Task: estimate the SevenNet-0 (machine-learned potential) result for NaFeAsO4 (space group Pnma) (remark: not the ground state).
Answer: lowest q = 0 optical phonon frequency ν_opt (minus sign if imaginary) 42.43 cm-1

Q: What does PET-OMAD-S (machine-learned potential) give for monoclinic ZrTi2NbSi8 (space group #6)?
A: The lowest q = 0 optical phonon frequency ν_opt (minus sign if imaginary) is 141.7 cm-1.

Task: estimate the r2SCAN result for tetragonal InSe (space group #140).
Answer: lowest q = 0 optical phonon frequency ν_opt (minus sign if imaginary) -39.22 cm-1

Task: estimate the MACE-MPA-0 (machine-learned potential) result for cubic Na2VNbO6 (space group #225).
Answer: lowest q = 0 optical phonon frequency ν_opt (minus sign if imaginary) -228.7 cm-1